Simulation summary

Crystal; Space group; Case; Theory; Volume [Å³/atom]
SnSiO4; P-421m; -; MACE-MPA-0+D3(BJ) (machine-learned potential); 10.0
C1 N1 Ti4; I-4m2; -; MACE-MPA-0 (machine-learned potential); 13.1
ordered Mg0.25Cd0.25Hg0.5Te; Pm; 1/1 SL; DFT-PBE; 36.3
Zr2SnSiO8; I-4m2; -; MACE-MPA-0 (machine-learned potential); 12.6
LaAgO2 (lanthanum silver oxide); R-3m; -; DFT-PBEsol; 18.9
Li2Cu2TiS4 (lithium copper titanium sulfide); I-42m; 1/1 SL; DFT-PBE; 18.6
Ga4Sb3As; Cm; -; DFT-PBE; 28.4
Nb2W4IrPt; Pm; -; DFT (LDA); 15.6